DFT results

BaSr2Ru3O9 (space group P4/mmm), +1% biaxial strain in the (100) plane, other dimensions held by GGA-PBEsol -> spin polarisation near the Fermi level 0.17 %, avg. in-plane stress (+ = tension) 4.243 GPa
PtPdNi2Si4 (space group Pm), +1.5% uniaxial strain along [010] by GGA-PBE -> unit-cell parameter a 5.391 Å, lattice parameter b 3.514 Å, lattice constant c 5.845 Å, ρ 7.966 g cm⁻³, average nearest-neighbor distance 2.364 Å, shortest Pd–neighbor distance in the first coordination shell 2.357 Å
PtSe2 (space group Pa-3), at 3 GPa by GGA-PBEsol -> unit-cell parameter a 6.095 Å, ρ 10.36 g cm⁻³, average nearest-neighbor distance 2.513 Å, average Pt-site bond length (6 nearest neighbors) 2.513 Å [observed: PtSe2 (P-3m1) at ambient pressure: density = 9.53 g/cm³]
TiVO₄ (space group Pnc2, no. 30), -2% [001] uniaxial strain by r²SCAN -> magnetization M 0.17 μB per atom
Pb₂GeSiO₈ (space group Cmm2, no. 35), under biaxial strain of +0.5% in the (010) plane by PET-MAD-S 1.6 (machine-learned potential) -> strain energy per atom 0.819 meV per atom, avg. in-plane stress (+ = tension) 2.419 GPa
Ti₃C₂Ta (space group P6₃/mmc, no. 194) by GGA-PBEsol -> lowest zone-centre optic mode frequency (negative when imaginary) 19.68 cm^-1
SrAl₂HfO₆ (space group Imm2, no. 44), under biaxial strain of -1.6% in the (001) plane by GGA-PBE -> average volume per atom 10.4 A^3/atom
Ca₃PbSe (space group Pm-3m, no. 221), external pressure of 1 GPa by rSCAN (remark: doubtful: differences from other cells or methods may come from unequal k-meshes, smearings or other settings) -> bulk modulus 36 GPa
ZrTi₂Nb₂N₅ (space group R3m, no. 160) by LDA (remark: doubtful: it includes the strain energy of another functional's geometry) -> ΔH_f -2.05 eV/atom
LiCoOSe (space group R3m, no. 160), external pressure of 3 GPa by PBE+U -> computed energy gap 1.31 eV
LaBiAl2O6 (space group I-42m) by SevenNet-l3i5 (machine-learned potential) -> average volume per atom 11.1 A^3/atom
Cs₂Ni₃P₂I₂ (space group Fmm2, no. 42), external pressure of 2 GPa by LDA -> m_h* (harmonic average over directions) 2.771 mₑ